Simulation summary

Calculations on PdPtSbCd (P3m1) with DFT (PBE) yield a volume of 20.8 Å³/atom.
Calculations on Li3AgAuCl5 (Imm2) with vdW-DF2 yield a formation energy of -1.50 eV/atom.